Simulation summary

IrCo4 [I4/m, #87], (100) surface, 8.4 Å thick layer by PBEsol → E_surf 3.0 J m-2
LaIrNi2 [R3m, #160], (11-20) surface, 8.4 Å thick layer by r²SCAN → E_surf 1.7 J m-2